DFT results

r²SCAN run on AuIn5Se8 in F-43m finished: calculated energy band gap = 0.00 eV
GW (G0W0 from LDA) run on ordered Sn0.25Si0.75 in P-4m2 finished: calculated energy band gap = 0.71 eV
HSE06 run on Cs2AuInBr6 in Fm-3m, at 1.5 GPa finished: calculated energy band gap = 0.00 eV
PBE+D2 run on orthorhombic GeS in Pnma finished: calculated energy band gap = 1.08 eV [expt.: band gap 1.77 eV (B16)]
PBE run on MgMn3Te4 in P-4m2 finished: calculated energy band gap = 1.23 eV
r²SCAN run on Sc4Ir7Co in C2/m, +2.4% uniaxial strain along [001], other dimensions held finished: calculated energy band gap = 0.00 eV
PBE0 run on LiCoF4 in P21/c, -3% uniaxial strain along [100] (remark: not the ground state) finished: calculated energy band gap = 4.74 eV
HSEsol run on RbKLa2Se4 in C2/m finished: calculated energy band gap = 3.01 eV
r²SCAN run on Sr4RuIrO8 in C2/m, -3% biaxial strain in the (010) plane finished: calculated energy band gap = 0.00 eV
PBEsol run on Sn3S2Se in C2/m, Immm order finished: calculated energy band gap = 0.00 eV
WC run on PbSi9 in I-4 finished: calculated energy band gap = 0.41 eV
PBEsol run on HfSi2GeO8 in P-1 finished: calculated energy band gap = 2.72 eV
PBEsol run on ordered AlSe0.5S0.5 in P-6m2, +0.8% biaxial strain in the (0001) plane finished: calculated energy band gap = 1.10 eV
PBE run on ScGa2BN4 in Pm finished: calculated energy band gap = 2.22 eV
HSE06@PBE run on ordered Cd0.5Zn0.5PS3 in C2, -2% biaxial strain in the (001) plane finished: calculated energy band gap = 3.24 eV
optB88-vdW run on ZrTa2N3 in C2/m, at 10 GPa finished: calculated energy band gap = 0.00 eV
PBEsol run on MnPtCo6 in P4/mmm, +3.38% shear strain between [001] and [100] (remark: not the ground state) finished: calculated energy band gap = 0.00 eV
HSE06@PBE run on Ge2SiP3, two-dimensional crystal finished: calculated energy band gap = 2.42 eV
vdW-DF-cx run on YScGaN3 in Cm, +4.5% biaxial strain in the (001) plane finished: calculated energy band gap = 0.67 eV
r²SCAN run on ordered Ba0.5Sr0.5HfO3 in P4/mmm, at 3 GPa finished: calculated energy band gap = 3.97 eV
HSE06@PBE run on wurtzite ZnS in P63mc, -2.4% biaxial strain in the (0001) plane finished: calculated energy band gap = 3.24 eV [expt.: unstrained ZnS (2H, P63mc): band gap 3.91 eV (2 K, gap at Gamma)]
PBE run on RhCo6Ni5 in P3m1, +0.8% uniaxial strain along [0001] finished: calculated energy band gap = 0.00 eV
B3LYP run on ordered Sr0.5Ca0.5TiO3 in I-42m finished: calculated energy band gap = 4.05 eV
r²SCAN run on CoPt2Si6 in I4/mmm finished: calculated energy band gap = 0.00 eV
PBE run on ordered CsBa1.5Sr1.5 in R3m, -2% uniaxial strain along [0001] finished: calculated energy band gap = 0.00 eV
HSE06 run on CsNiP3O9 in R3 finished: calculated energy band gap = 6.08 eV
SCAN run on A15 Ti3Au finished: calculated energy band gap = 0.00 eV [expt.: band gap 0 eV (A15, a metal, no gap)]
GW (G0W0 from PBE) run on ordered Sn0.25Si0.75O2 in C2 finished: calculated energy band gap = 6.60 eV
HSEsol run on BaGeP2O8 in C2/m, on the lattice of BaMoP2O8 finished: calculated energy band gap = 5.51 eV
r²SCAN run on FeIrNi2 in Fm-3m (remark: doubtful) finished: calculated energy band gap = 0.00 eV
HSE06 run on ordered CdSe0.25S0.25Te0.5 in Pm, -2.4% biaxial strain in the (001) plane finished: calculated energy band gap = 0.66 eV
r²SCAN run on ilmenite-type LiNbO3 in R-3 finished: calculated energy band gap = 4.39 eV [expt.: LiNbO3 (R3c): optical gap 3.8 eV (single crystal, onset of fundamental absorption, approximate)]